{"formula": "amorphous In-Ga-Zn oxide (In:Ga:Zn = 10:1:1)", "case": "In atom (neighbours O at 2.00, 2.10, 2.20, 2.22 and 2.30 Å; nearest metal In at 3.18 Å; 2.34 Å from the defect) at an O vacancy (charge +1; the missing O was bonded to 3 In and 1 Ga; nearest metals Ga at 1.9 Å, In at 2.3 Å, In at 2.5 Å, In at 2.8 Å and In at 3.5 Å)", "xc": "LAK on r2SCAN geometries", "remark": "not checked against measurements; a learned potential made the glass; the isotropic part lacks core polarization; this form is never the stable one in HSE06", "A_iso(¹¹⁵In) [MHz]": 91.0, "principal ¹¹⁵In hyperfine coupling constant of least magnitude [MHz]": 68.0, "¹¹⁵In A-tensor principal value (middle by absolute value) [MHz]": 72.0, "principal value of A(¹¹⁵In) with the largest magnitude [MHz]": 134}